First-principles data

At the r2SCAN+rVV10 level, the reaction O-Mo(NMe2)3* → O-MoH(NMe2)2* + MeN=CH2 (β-hydride elimination; following O-H* + Mo(NMe2)4 → O-Mo(NMe2)3* + HNMe2; the grafted Mo is bonded to one O of the surface) on low-cristobalite SiO2(101) with 4.9 single silanol groups per square nanometre (1.63 nm² surface cell) (remark: not checked against measurements) shows an activation barrier of 0.81 eV and a reverse barrier (from the adsorbed products) of 0.31 eV.